Computed values

ScF3(100) at its fivefold site, ligand transfer F* + HCOOH → HCOO* + HF, which hands HCOO to a top Sc atom (originally bonded to 5 F), 1.62 nm² cell | transition-state theory on ωB97M-V//r²SCAN+rVV10 (remark: r2SCAN+rVV10 missed its lab check on barriers; a lower path may exist) | log10 of the rate coefficient in s⁻¹ for crossing the activation barrier from the adsorbed state, 150 °C: -7.7 | log10 of the rate coefficient in s⁻¹ for crossing the activation barrier from the adsorbed state, 250 °C: -3.9 | log10 of the rate coefficient in s⁻¹ for crossing the activation barrier from the adsorbed state, 350 °C: -1.3
a-SiO2 at a surface coverage of 4.1 OH/nm², reaction O-H* + O-P(NMe2)2* → (O)2P(NMe2)* + HNMe2 (later ligand exchange; following O-H* + P(NMe2)3 → O-P(NMe2)2* + HNMe2; the grafted P is bonded to one O of the surface), cell area 1.45 nm² | transition-state theory on HSE06-D3(BJ)//r²SCAN+rVV10 with a ωB97M-V cluster correction (remark: r2SCAN+rVV10 missed its lab check on barriers; a lower path may exist; one patch of a glass that a learned potential made) | log10 of the barrier-crossing rate constant (k in s⁻¹) at 100 °C: -4.1 | log10 of the barrier-crossing rate constant (k in s⁻¹) at 200 °C: -0.3 | log10 of the barrier-crossing rate constant (k in s⁻¹) at 300 °C: 2.2 | log10 of the barrier-crossing rate constant (k in s⁻¹) at 400 °C: 3.9